formula & symmetry & case & functional & root-mean-square displacement of Al along one axis at 298 K by r2SCAN [Å] \\
\hline
ThPdAl3 & I4mm & element: Al & r2SCAN, harmonic & 0.084 \\